Calculated properties

crystal & space group & case & theory & theoretical E_gap [eV] \\
\hline
CoPt2Ni & P4/mmm & - & r2SCAN+SOC & 0.0 \\
cubic PoO2 & No. 225 & (001)-plane biaxial strain: +1% & HSE06 hybrid DFT & 2.5 \\
rhombohedral In3Ga4P6As & No. 160 & (0001)-plane biaxial strain: +3% & DSH & 1.2 \\
tetragonal Rb2MnCl4Br2 & No. 139 & constrained to the K2MnCl4Br2 lattice & PBEsol+U & 0.0 \\
trigonal InGa3Te3S & No. 156 & under an applied pressure of 1.5 GPa & HSE06+D3 & 1.1 \\
rhombohedral lithium mercury antimonide Li4HgSb2 & No. 166 & - & DD-r2SCANH & 1.2 \\
monoclinic Sr-Mg-Al-In compound Sr2MgAlIn2 & No. 8 & - & HSE06 hybrid DFT & 0.0 \\
tetragonal AgSc2AsSe2 & No. 119 & - & r2SCAN meta-GGA & 1.3 \\